First-principles data

With r²SCAN on r²SCAN+rVV10 geometries, we obtain for one Kr atom in amorphous-phase SnO$_2$ (remark: not checked against measurements; a learned potential made the glass) a binding energy at the deepest site in the host (free gas as zero, negative if bound, median across 5 cells) of 2.74 eV.
With rev-vdW-DF2 on r²SCAN+rVV10 geometries, we obtain for one N2 molecule in amorphous-phase ZrSiO$_4$ (remark: not checked against measurements; a learned potential made the glass) a binding energy at the deepest site in the host (free gas as zero, negative if bound, median across 5 cells) of 0.30 eV.